First-principles data

| formula | space group | system | theory | remark | result |
|---|---|---|---|---|---|
| suspended 6-cation-layer-thick TiO₂ membrane cut parallel to the (001) plane of anatase (I41/amd) | - | 2×2 cell, with 3 NH3 taken up on each face per 57 Å² cell | r2SCAN+rVV10 | not checked against measurements; these methods wrongly put other TiO2 phases below rutile | energy above the bulk rutile polymorph (P42/mnm) plus free NH₃ at 0 K 151.7 meV per cation; bulk energy difference ΔE (parent crystal minus P42/mnm rutile) -4.3 meV per cation |
| gas-phase reaction SbF3 → SbF2 + F | - | - | a collision-limit estimate on ωB97M(2)//PBE0-D3(BJ) | not checked against measurements | maximum possible log10 k∞ at 200 °C, k∞ in s⁻¹ -36.2; maximum possible log10 k∞ at 300 °C, k∞ in s⁻¹ -26.9; maximum possible log10 k∞ at 400 °C, k∞ in s⁻¹ -20.4 |
| methylated amorphous SiO₂ with 2.8 Si-CH₃/nm² and 1.4 OH/nm² (model of SiOCH) | - | reaction [C2H3O2]* + Ru(cymene)(chd) → [C2H3O2]Ru(cymene)* + chd (Ru(cymene)(chd) = (1,3-cyclohexadiene)(p-cymene)ruthenium) at a full inhibitor layer of acetic acid (bound by AcOH + OH* → C2H3O2* + H2O; 0.7 per nm²), 1.45 nm² cell, gas at 10 Pa | transition-state theory on HSE06-D3(BJ)//r2SCAN+rVV10 | not checked against measurements; from a constrained structure, not a true saddle; one patch of a glass that a learned potential made; the constraint may raise the top; the slab may have a lower form; the true top may be higher; with estimated vibrations | lg(r_net / s⁻¹) per site, competing pathways excluded, T = 150 °C -34.0; lg(r_net / s⁻¹) per site, competing pathways excluded, T = 250 °C -28.1; lg(r_net / s⁻¹) per site, competing pathways excluded, T = 350 °C -24.1 |
| nickel monosilicide | Pnma, No. 62 | P bound to the Si vacancy, P next to 6 Ni and 2 Si, including the vacancy's formation, P taken from P2 gas, removed Si referred to the pure element | RPBE on rescaled r2SCAN geometries | not checked against measurements | solution energy E_sol excluding zero-point energy -0.41 eV; solution energy E_sol with r²SCAN ZPE -0.38 eV |
| rocksalt-structured AlN with substitutional Dy at a cation fraction of 33.3% | - | stress-free, one quasi-random Al32Dy16N48 cell | DFT-LDA | the same calculation in r2SCAN+rVV10 missed its lab check | energy relative to the wurtzite phase 239.7 meV per formula unit |
| reaction cyclo[CCHCHCHCH]* → CHCHCHCHC* on Si-terminated tetragonal MoSi2(112) | - | - | rev-vdW-DF2 | this method missed its lab check; the barrier may be too low, as DFT didn't follow the whole path | energy barrier for the surface reaction from the adsorbed initial state 0.82 eV |
| magnesium monoxide | - | N-on-O substitution (NO), charge +1, 2 unpaired electrons, no free-carrier scattering, 1e20 defects/cm³ | r2SCAN + T-matrix and Boltzmann transport | this method missed its lab check on dopants that give free carriers; the defect's scattering is probably a little low; leaves out scattering by the defect's spin or reorientation | mode-averaged phonon-defect scattering rate at ν = 2 THz 2.3 ns⁻¹; mode-averaged phonon-defect scattering rate at ν = 3 THz 13 ns⁻¹; mode-averaged phonon-defect scattering rate at ν = 4 THz 41 ns⁻¹; mode-averaged phonon-defect scattering rate at ν = 6 THz 110 ns⁻¹; mode-averaged phonon-defect scattering rate at ν = 8 THz 120 ns⁻¹; mode-averaged phonon-defect scattering rate at ν = 12 THz 130 ns⁻¹ |
| zinc-blende boron nitride | - | interstitial Si atom (Siᵢ), neutral | HSE06 (partly with r2SCAN force constants) + T-matrix and Boltzmann transport | the same calculation in r2SCAN missed its lab check; rough, as it's largely extrapolated to long waves; from a small supercell, whose images affect the defect strongly | κ_L at 300 K with 1 × 10²¹ defects/cm³ 66.5 W/(m·K) |
| amorphous In-Ga-Zn oxide (In:Ga:Zn = 1:1:2) | - | Ga atom (bonded to 4 O; 3.84 Å from the defect) at an O vacancy (charge 0; the missing O was bonded to 1 In and 2 Zn; nearest metals In at 1.8 Å, Zn at 1.8 Å, Zn at 2.2 Å, Zn at 2.8 Å and In at 3.4 Å) | HSE06 on r2SCAN geometries | such values missed their lab check; a learned potential made the glass | C_Q (e²qQ/h) of ⁷¹Ga -13.8 MHz |
| decomposition of surface-bound Al(C₂H₅)Br to surface-bound AlBr and C₂H₅ on aluminum-terminated Al₃Ti(110) | - | - | harmonic transition-state theory on r2SCAN+rVV10//rev-vdW-DF2 | the same calculation in rev-vdW-DF2 missed its lab check on barriers | log10(k_f/s⁻¹) at 200 °C 7.8; log10(k_f/s⁻¹) at 300 °C 8.7; log10(k_f/s⁻¹) at 400 °C 9.2; log10 of the site-normalized backward rate constant in s⁻¹ at unit coverages, 300 °C 12.9 |
| amorphous InGaO_x (In/Ga = 3/1) | - | O atom (neighbours Ga at 1.86 Å (which has 5 O), In at 2.07 Å (5 O), In at 2.17 Å (6 O)), defect-free, quenched sample 4, 1 eV broadening, energy scale calibrated to ZnO's measured peak | r2SCAN with a full core hole | such values missed their lab check; a learned potential made the glass | E_onset (O K-edge, σ = 0.25 Mb) 531.65 eV; O K-edge absorption centroid position in the 528–548 eV window 538.75 eV; position of the 1st of 4 absorption peaks at the O K edge 534.0 eV; energy position of oxygen K-edge XANES peak 2 of 4 535.3 eV; position of the 3rd of 4 oxygen K-edge X-ray absorption peaks 538.2 eV; E_peak (O K-edge XAS, peak 4 of 4) 541.6 eV |
| wz-Al₀.₆₇Sc₀.₃₃N with a cation-site La concentration of 16.7% | - | (0001) film at +1% biaxial strain, one quasi-random Al24Sc16La8N48 cell, lowest unconstrained path found for polarization reversal in 48 formula units | r2SCAN+rVV10 | not checked against measurements | energy barrier to polarisation reversal, ΔE_b 29.7 meV per formula unit |
| adsorbate-free Si(100) with buckled Si-Si dimers in a p(2×2) arrangement | - | C atom (bonded to 3 F and C) of intact adsorbed CF3COOH, coverage 0.85 per nm² | HSE06 ΔSCF on r2SCAN+rVV10 geometries | not checked against measurements; at best metastable, as a reacted form is lower; less sure, as electrons probably drifted into a level that the hole pulls down | chemical shift ΔE_b of the carbon 1s binding energy relative to carbon bonded to 3 fluorine atoms and to carbon in CF₃COOH vapour -2.42 eV |
| zinc telluride | - | interstitial N atom (Nᵢ) | HSE06 hybrid DFT | a lower state may be missing; this method missed its lab check | most positive stable charge 1 e |
| clean W(110) vs. a-Si₃N₄, σ(NH₂) = 4.3 nm⁻², σ(NH) = 4.3 nm⁻² | - | initial uptake of MoCl5 after the inhibitor 3-hexyne (100 Pa; a full layer wherever it stays), precursor at 10 Pa | transition-state theory on rev-vdW-DF2//r2SCAN+rVV10 (no better than guessing on published processes) | this method missed its lab check on sticking probabilities; first steps on ideal surfaces, not a film's selectivity; one patch of a glass that a learned potential made; the limits are for a further step that takes 1 s or no time; the slab has a lower form; this approach missed its lab check on selectivity; uptake on Si3N4 may be too high; uptake on W(110) is rough | lower bound on log10(r_uptake on W(110) / r_uptake on Si₃N₄) at 250 °C -19.0; lower bound on log10(r_uptake on W(110) / r_uptake on Si₃N₄) at 400 °C -18.2; lower bound on log10(r_uptake on W(110) / r_uptake on Si₃N₄) at 550 °C -18.2; upper limit of the log10 uptake-rate ratio W(110)/Si₃N₄ at 250 °C -11.7; upper limit of the log10 uptake-rate ratio W(110)/Si₃N₄ at 400 °C -9.6; upper limit of the log10 uptake-rate ratio W(110)/Si₃N₄ at 550 °C -7.7 |
| the gas-phase dissociative electron attachment e⁻ + ReOCl → ReO + Cl⁻ | - | - | ωB97M-V//ωB97X-D3(BJ) | not checked against measurements; a ground state's spin is unsure; lacks the spin-orbit correction | thermodynamic threshold energy at 0 K 1.00 eV |
| heavily doped GaAs (F-43m) with 3.12% substitution of As by Si ([Si] = 6.9×10²⁰ cm⁻³) | - | periodic array of neutral dopants, at the undoped r2SCAN lattice, no spin-orbit coupling | LAK on r2SCAN geometries | not checked against measurements | number of free holes per dopant atom 1 |
| Cr_Mo with an adjacent Se vacancy in freestanding single-layer 2H-MoSe₂ | - | - | HSE06 hybrid DFT | such sites, shapes and spins missed their lab check | nearest-neighbour Cr–Se distance in charge state +1 2.41 Å; q_Bader(Cr), charge state +1 1.03 e; nearest-neighbour Cr–Se distance in charge state 0 2.42 Å; q_Bader(Cr), charge state 0 1.04 e; nearest-neighbour Cr–Se distance in charge state -1 2.42 Å; q_Bader(Cr), charge state -1 1.04 e |
| gaseous GeMe(OMe)3 | - | name: trimethoxy(methyl)germane | B2GP-PLYP-D3(BJ)//ωB97X-D3(BJ) | not checked against measurements | VIE 9.95 eV; IE_ad 9.31 eV |
| Cu | Fm-3m | F-S pair (F on Cu's site and S on Cu's site), 108-site supercell, 3.02 Å apart, on lattice sites 3.57 Å apart, sharing 4 host neighbours | RPBE on rescaled r2SCAN geometries | the same calculation in r2SCAN missed its lab check on indium's pairs in Cu and Ag | E_b (positive if bound) 0.244 eV |
| H atom loss from gaseous MoH₆ to form MoH₅ | - | - | PBE0-D3(BJ)//ωB97X-D3(BJ) | not checked against measurements | bond dissociation energy at 0 K 2.48 eV |
| 4-atom Ag cluster on the hydroxylated α-Al₂O₃(0001) surface (bridging OH density 15.3 nm⁻²) | - | lowest form found, unreacted with the surface | rev-vdW-DF2 | the same calculation in r2SCAN+rVV10 missed its lab check | average adatom–adatom binding energy per atom of the cluster, isolated-adatom reference (positive = attractive) 1.04 eV; detachment energy of one atom to an isolated adatom 1.73 eV; formation energy per metal atom (reference: bulk metal) 1.25 eV; average energy per atom needed to remove all atoms of the cluster from the surface to vacuum as free atoms 1.52 eV; dissociation energy into adsorbed 2-atom and 2-atom clusters 0.75 eV |
| monoclinic hafnium(IV) oxide | - | B-on-Hf substitution (BHf), charge +1, spin 1, about C1 symmetry, nucleus: Hf with 7 O at 2.03 to 2.25 Å, 6.3 Å from the atom with the most spin | DD-PBE0 on HSE06 geometries | a lower, rearranged state exists; the isotropic part lacks core polarization | isotropic hyperfine coupling constant of ¹⁷⁷Hf 15.7 MHz; b(¹⁷⁷Hf) in A∥ = a + 2b 2.52 MHz |
| the gas-phase ligand exchange MoOCl3 + AlI3 → MoOCl2I + AlClI2 | - | - | ωB97X-D3(BJ) | - | length of the new molybdenum–iodine bond in the first reaction product 2.56 Å; first-product Mayer bond order for the newly created Mo–I bond 1.21; Hirshfeld partial charge on the Mo atom of the first product 0.69 e |